Simulation summary

Task: estimate the r²SCAN result for HfZrSe4 [Pc] (remark: doubtful: it includes the strain energy of another functional's geometry).
Answer: enthalpy of formation -1.43 eV atom⁻¹

Q: What does PET-OMat-S (machine-learned potential) give for W3MoO12 [Pmm2] (-1.5% biaxial strain in the (001) plane)?
A: The atomic volume is 14.1 Å³/atom.

Task: estimate the LDA+SOC result for ScBN2 [No. 187] (lattice parameters set to AlBN2 values).
Answer: density of electronic states g(E) within roughly 0.2 eV on either side of the Fermi level 0.454 states/eV per atom and average electron speed at the Fermi level 2.597 10⁵ m/s

Q: What does LDA give for GeSb2Te4 [No. 119]?
A: The atomic volume is 30.5 Å³/atom.

Task: estimate the GGA-PBEsol result for Ti2Mo9Cu intermetallic [No. 12].
Answer: atomic volume 15.0 Å³/atom

Q: What does PET-OMAD-S (machine-learned potential) give for TiK2Cl4Br2 [No. 44]?
A: The atomic volume is 27.3 Å³/atom.

Task: estimate the PBE+U result for La3SmCr4O12 (lanthanum samarium chromium oxide) [No. 6].
Answer: enthalpy of formation -3.19 eV atom⁻¹

Q: What does r²SCAN give for half-Heusler NiLuSb ((111) plane strained biaxially by +3.6%) (remark: without LO-TO splitting)?
A: The maximum zone-center phonon frequency (no LO-TO splitting) is 196 cm⁻¹.

Q: What does GGA-PBE give for ZrP2 (zirconium phosphide) [No. 191]?
A: The density of electronic states g(E) within roughly 0.2 eV on either side of the Fermi level is 0.636 states/eV per atom, the Drude plasma energy ħω_p averaged over directions is 7.919 eV, the in-plane Drude plasma frequency is 8.575 eV, the unscreened plasma frequency along c is 6.409 eV, the direction-averaged ρλ is 6.873 10⁻¹⁶ Ω m² and the ρ0λ within the basal plane is 5.995 10⁻¹⁶ Ω m².

Task: estimate the LDA result for Fe4Co5Pt intermetallic [No. 65] (uniaxially strained by +0.5% along [001]).
Answer: density of electronic states g(E) within roughly 0.2 eV on either side of the Fermi level 1.047 states/eV per atom, DOS spin polarization near EF -63.08 % and maximum local spin moment 2.613 μB

Q: What does PBE+D3(BJ) give for LiNbO2 (lithium niobium oxide) [No. 156] (P = 4 GPa)?
A: The length of lattice vector a is 2.867 Å, the unit-cell parameter c is 21.21 Å, the ρ is 5.798 g/cm3, the average nearest-neighbour interatomic distance is 2.048 Å, the minimum first-shell distance around O is 1.915 Å and the distance from oxygen to the furthest atom in its first coordination sphere is 2.147 Å.

Task: estimate the LDA result for Ir8Ge3Si [Pmm2].
Answer: density of electronic states g(E) within roughly 0.4 eV on either side of the Fermi level 0.493 states/eV per atom

Task: estimate the GGA-PBE result for BaScInSi2 (barium scandium indium silicide) [No. 65] ((001) plane strained biaxially by +1.2%).
Answer: length of lattice vector a 11.11 Å, b-axis length 12.20 Å, unit-cell parameter c 3.752 Å, ρ 4.615 g/cm3, average nearest-neighbour interatomic distance 2.802 Å and minimum first-shell distance around Sc 2.781 Å

Task: estimate the r²SCAN result for Mn2PbSb3O8 [Ama2].
Answer: total magnetic moment per atom 0.00 Bohr magnetons per atom

Task: estimate the r²SCAN result for GaVC2 (gallium vanadium carbide) [No. 186].
Answer: effective mass of electrons 0.71 m₀

Q: What does GGA-PBE give for Mn2GaAl intermetallic [No. 47] (ferromagnetic (001) planes stacked antiferromagnetically)?
A: The total magnetic moment per atom is 0.00 Bohr magnetons per atom.